[r²SCAN on HSE06 geometries] Si, tellurium on a lattice site complexed with fluorine at an interstitial site, charge 0, spin 1/2, about C3v symmetry, nucleus: Si with 1 F at 1.72 Å, 3 Si at 2.36 Å and 1 Te at 2.90 Å, 4.5 Å from the atom with the most spin (remark: the cell is far too small for this state; sensitive to the k-mesh): net spin on the atom (in its Voronoi cell) = 0.005 electrons
[ωB97X-D3(BJ)] gas-phase abstraction Ru(Me-amd)2(CO)2 + OH → Ru(CH3NC(CH3)NCH2)(Me-amd)(CO)2 + H2O, Me-amd: N,N'-dimethylacetamidinate: reaction entropy at 298 K and 1 bar = -1.7 J/(mol K), zero-point contribution to the reaction enthalpy = -1.0 kJ/mol
[r²SCAN molecular dynamics] (110)-oriented molybdenum with 4.8 × 10¹⁴ bromine atoms/cm² added to its bare surface, recoil ejection of MoBr from the surface, kick along the outward normal to the group MoBr as a whole with ligands that it shared with its neighbours, which has 10 Mo-Mo and 2 Br-Mo bonds to the surface and whose Mo lies 2.13 Å below the highest atom, 0.84 nm² cell at 0 K (remark: this method missed its lab check on differences between elements' cohesive energies; the threshold for a recoil of one of its atoms alone could be quite different): threshold recoil energy = 9.38 eV, ratio of the threshold recoil energy to the frozen-atom removal energy = 1.11
[LAK on r²SCAN geometries] amorphous In-Zn oxide (In:Zn = 5:1), O atom (of a hydroxyl; neighbours Zn at 1.97 Å (which has 3 O), In at 2.13 Å (6 O), In at 2.36 Å (6 O); H at 1.048 Å; 1.05 Å from the defect) at interstitial H (charge -1; as a hydroxyl; nearest metals Zn at 2.4 Å, In at 2.6 Å, In at 2.6 Å, In at 2.7 Å and In at 2.9 Å) (remark: such values missed their lab check; a learned potential made the glass; metals trap two of the electrons, and in HSE06 such forms are almost never as stable as charge +1; includes a lasting rearrangement of the glass; the sign means little, as η is near 1): quadrupole coupling C_Q of ¹⁷O = -1.79 MHz, field-gradient asymmetry η = 0.92
[r²SCAN] S_Si–H complex near the interface of HfO2/SiO2 on Si0.75Ge0.25(001) strained to Si, 2.5 Å into the Si0.75Ge0.25 from interface 1, the upper (001) face of Si0.75Ge0.25 against SiO2 (remark: one site in one model; not checked against measurements): binding energy (positive if bound) relative to interstitial H 6.6 Å into the Si0.75Ge0.25 (Fermi level at the CBM of Si0.75Ge0.25) = 1.76 eV
[harmonic transition-state theory on optB88-vdW//rev-vdW-DF2] dissociation of adsorbed Rh(CH2CHCH2)3 to adsorbed Rh(CH2CHCH2)2 and CH2CHCH2 on the Rh(211) surface with NH preadsorbed at a coverage of 7.9 nm⁻², 1.78 nm² cell (remark: the same calculation in rev-vdW-DF2 missed its lab check on clean surfaces' barriers; an adsorbed state may be short-lived; may be too fast, as any rise to the separated fragments isn't counted): log10 of the forward rate constant in s⁻¹ (200 °C) = 11.2, log10 of the forward rate constant in s⁻¹ (300 °C) = 11.6, log10 of the forward rate constant in s⁻¹ (400 °C) = 11.8
[r²SCAN molecular dynamics] clean Ge(100)-p(2×2) buckled-dimer surface after addition of 0.8 O atoms per nm², recoil ejection of O from the surface, kick along the outward normal to the O atom, which has 2 O-Ge bonds to the surface and is outermost, 1.28 nm² cell at 0 K, one trajectory after a recoil of 7.036 eV: force pulling the O back (at 82.37 fs) = 0.23 eV/Å
[ωB97M-V/C-PCM//B3LYP-D4] aqueous Ti–N bond cleavage by H2O in TiF3-NHTi(OH)3 (oxidized Ti nitride surface cluster), 3 further explicit waters, in pure water, hydrolysis (remark: this method missed its lab check; the change with temperature is unreliable; the metal has fewer neighbors than in many solids, so may react far more easily than its film; the metal may hold too few waters; ωB97M-V's barriers on metals are below measured ones; forms with a further bridge, which can be much lower, were left out): log10 of the Eyring rate per bond in s⁻¹ (80 °C, in pure water) = 8.3, log10 of the Eyring rate per bond in s⁻¹ (160 °C, in pure water) = 9.3
[HSE06] Al4Sb3As [P-43m], substitutional chromium impurity at the aluminum site, an ordered alloy (remark: this method missed its lab check on levels): emission width at 300 K (electron capture at charge 0) = 0.19 eV
[PBEsol on rescaled r²SCAN geometries] WC [P-6m2], interstitial Br, most stable site, Br taken from Br2 gas (remark: not checked against measurements; the small cell strains the interstitial, raising its energy): solution energy (without zero-point energy) = 10.30 eV, solution energy (with zero-point energy from r2SCAN) = 10.35 eV
[HSE06-D3(BJ) on r²SCAN+rVV10 geometries] one N atom on free-standing monolayer 1H-WS2 with one S vacancy in the upper face (remark: r2SCAN+rVV10 missed the one such barrier measured; a lower path may be missing; partly strain, at r2SCAN+rVV10's lattice constant): energy relative to the free atom (at the transition state for passing through) = 1.27 eV, energy relative to ½ N2 (at the transition state for passing through) = 6.14 eV, energy relative to an adatom on the pristine sheet (at the transition state for passing through) = 2.10 eV
[r²SCAN+rVV10] amorphous phase of WO3, reaction W-O + NH3 → W-NH2 + H-O of one molecule with one W-O bond, at one 1.93 Å bond picked as typical, with the attacked W bonded to 6 O, and the leaving O to 2 W at an angle of 109° to the bond (remark: a learned potential made the glass; its cells are open ones, with large voids): zero-point correction to the energy of the molecule beside the bond before it reacts (relative to the free gas and the empty glass) = 0.16 eV
[r²SCAN+rVV10 on r²SCAN geometries] additional Be atom in organosilicate glass (SiCOH) with a 25% fraction of CH2 bridging groups, mean over cells' lowest sites (remark: not checked against measurements; the glass is a bond-switching model): transition level above valence band (+2/0) = 2.08 eV
[PBE0-D3(BJ) on r²SCAN+rVV10 geometries] amorphous Ta2O5, reaction Ta-O + H2S → Ta-SH + H-O of one molecule with one Ta-O bond, mean over 3 typical bonds (remark: the same calculation in r2SCAN+rVV10 missed its lab check on reaction energies; a learned potential made the glass; the search is unsure in glasses with a metal; many such bonds gave no path; at some sites the attacked bond doesn't fully break): reaction energy (from the free gas and the empty glass, negative if favourable) = 1.20 eV
[r²SCAN-D4//ωB97X-D3(BJ)] gas-phase silylation Sc(Me-amd)Cp2 + Si2H6 → Sc(SiH3)Cp2 + SiH3N(C(CH3)(NCH3))(CH3), Me-amd: N,N'-dimethylacetamidinate (remark: not checked against measurements; the saddle lies below the separated products; part of the path wasn't followed, so the barrier may be higher): activation enthalpy at 298 K (from separated reactants, singlet path) = 86.9 kJ/mol
[r²SCAN] BP [F-43m], in shear on (111) along [1-10], other stresses relaxed: shear modulus (at small strain) = 159 GPa
[r²SCAN] amorphous Ga-Zn oxide (Ga:Zn = 1:5), O atom (bonded to 4 Zn; 3.34 Å from the defect) at an O vacancy holding two H (charge 0; as two H on metals; the missing O was bonded to 1 Ga and 3 Zn; nearest metals Zn at 1.6 Å, Ga at 2.0 Å, Zn at 2.2 Å, Zn at 2.3 Å and Ga at 3.3 Å) (remark: not checked against measurements; a learned potential made the glass; with the core hole its sign may differ): initial-state O 1s binding-energy shift (relative to its element's mean in the defect-free film) = 0.43 eV, initial-state O 1s binding-energy shift (relative to the same atom without the defect) = -0.11 eV
[r²SCAN on HSE06 geometries] HfZrO4 [Pc], F on O's site next to Y on Hf's site, polar orthorhombic phase, Hf and Zr in alternate (001) planes, charge -1, spin 1/2, on the O site with 1 Hf and 2 Zr at a mean 2.11 Å, about C1 symmetry, nucleus: Zr with 7 O at 2.07 to 2.21 Å, 3.31 Å from the atom with the most spin (remark: not checked against measurements; this charge is never the stable one): quadrupole coupling eQVzz/h of ⁹¹Zr = 12.5 MHz
[r²SCAN] Cu [Fm-3m], substitutional Al-Mo pair (both on Cu sites), 108-site supercell (remark: not checked against measurements; may not be converged with the k-mesh; only an order of magnitude, with no vibrational entropy): log10 of the equilibrium pairing constant (the pairs' concentration over the product of the lone atoms', all per host atom, in dilute solution at 100 °C) = 2.5, log10 of the equilibrium pairing constant (the pairs' concentration over the product of the lone atoms', all per host atom, in dilute solution at 400 °C) = 2.1
[PBE0-D3(BJ)//ωB97X-D3(BJ)] gaseous TiF4(CO), name: carbonyltetrafluorotitanium (remark: not checked against measurements): adiabatic electron affinity (the anion is in loosely held pieces) = 1.56 eV, anion vertical detachment energy (the anion is in loosely held pieces) = 2.70 eV
[HSE06 (relaxed in HSE06)] F_O defect in a-In-Ga-Zn-O with a cation ratio of In:Ga:Zn = 1:3:6, at an O site originally bonded to Zn at 1.97 Å, Zn at 1.97 Å, Zn at 1.98 Å, Zn at 2.07 Å (remark: a learned potential made the glass; not checked against measurements; one site in one model): Fermi level, counted upwards from the conduction band minimum, at which the ion takes two electrons and parts into a neutral O vacancy and a distant ion (charge +1) = 0.50 eV
[HSE06] AlN, substitutional iridium impurity at the aluminum site, charge -2, spin 1, about C3v symmetry, nucleus: N with 3 Al at 1.84 Å and 1 Ir at 2.03 Å, 2.03 Å from the atom with the most spin: isotropic ¹⁴N hyperfine coupling a = 1.18 MHz, axial ¹⁴N hyperfine coupling b (A∥ = a + 2b) = -2.04 MHz, quadrupole coupling eQVzz/h of ¹⁴N = 1.41 MHz, field-gradient asymmetry η = 0.00, net spin on the atom (in its Voronoi cell) = 0.133 electrons, net s spin on the atom (in its PAW sphere) = 0.002 electrons
[G0W0@ωB97X-D3(BJ)//ωB97X-D3(BJ)] gaseous Zr(SMe)4, name: tetrakis(methanethiolato)zirconium (remark: not checked against measurements): binding energy of occupied level 7 (counted from the highest, with levels of like energy grouped) = 15.4 eV, binding energy of occupied level 8 (counted from the highest, with levels of like energy grouped) = 19.8 eV, binding energy of occupied level 9 (counted from the highest, with levels of like energy grouped) = 24.0 eV, binding energy of occupied level 10 (counted from the highest, with levels of like energy grouped) = 36.9 eV
[r²SCAN+rVV10] Si/Ti-codoped HfO2 in the antipolar Pbca phase, 3.12 cation% Si and 3.12 cation% Ti, stress-free, one quasi-random Hf30SiTiO64 cell: effective coordination number of Si = 4.7, mean bond length of Si = 1.769 Å, effective coordination number of Hf = 6.8, mean bond length of Hf = 2.130 Å, effective coordination number of Ti = 6.3, mean bond length of Ti = 2.034 Å